First-principles data

Q: What does DD-PBE0 on HSE06 geometries give for B on Al's site next to Sc on Al's site in wurtzite AlN in P63mc (charge -1, spin 1/2, about C1 symmetry, nucleus: B with 4 N at 1.55 to 1.72 Å, part of the defect, 3.14 Å from the atom with the most spin)?
A: The isotropic hyperfine parameter a for ¹¹B is 60.5 MHz, the dipolar hyperfine coupling T of ¹¹B (A∥ = a_iso + 2T) is 2.51 MHz, the ¹¹B nuclear quadrupole coupling eQV_zz/h is -1.00 MHz and the spin density integrated over the atom's Voronoi cell is 0.028 electrons.